Task: estimate the PBE result for cubic Al5 Li1 S8 (F-43m, No. 216) (remark: doubtful).
Answer: electron effective mass 0.33 m₀

Q: What does HSE06@PBE give for triclinic Cd1 F12 Pt2 Zn1 (P-1, No. 2) (biaxially strained by -4.5% in the (001) plane, cell otherwise fixed)?
A: The computed energy band gap is 4.26 eV.

Task: estimate the PBE result for BeZr2Co5C2 (P4/mbm).
Answer: a-axis lattice constant 8.512 Å and c-axis lattice parameter 2.995 Å

Q: What does r2SCAN give for laffittite (AgHgAsS$_3$)?
A: The electron effective mass is 0.64 m₀.